DFT results

Hf_Y in Y₂PdGa (space group Fm3̄m) (1/16 substitution) was studied in DFT-PBEsol, where its N(E) within ~0.4 eV of EF equals 0.676 states/eV per atom.
Within hybrid DFT (HSE06), Co₄Pt₃Mn₂ (space group C2/m) is found to have a N(E) within ~0.4 eV of EF of 0.318 states/eV per atom, a degree of spin polarisation around EF of -31.07 % and a maximum local spin moment of 3.965 μB.